According to GFN1-xTB (tight binding), cubic ordered Al0.75Ga0.25As (space group P-43m, #215) has a formation energy referenced to the F-43m phases of GaAs and AlAs of -22.56 meV/atom.
At the GGA-PBE level, CuAu-ordered Al0.5Ga0.5As (space group P-4m2, #115) shows a formation energy referenced to the F-43m phases of GaAs and AlAs of 2.974 meV/atom.